Formula & Symmetry & System & Theory & Remark & Surface energy [J/m2] \\
\hline
YHfAu6(112) & P4mm & - & DFT-r2SCAN & - & 1.20 \\
CdSiI2F4(101) & I-4 & - & DFT-r2SCAN & - & 0.06 \\
Th2O2S(101) & I4/mmm & - & DFT-r2SCAN & - & 0.73 \\
spinel ZnFe2O4 & Fd-3m & (100) surface & r²SCAN+U & may be polar & 1.51 \\
Ac3CBi(011) & Pnma & - & DFT-r2SCAN & - & 0.58 \\
ScTi5N3 & Imma & (001) surface & DFT-r2SCAN & - & 1.82 \\
Ge6SiTe7(0001) & R-3 & - & r²SCAN+rVV10 & - & 0.15 \\
perovskite LaRhO3(100) & - & - & DFT-PBEsol & - & 1.42 \\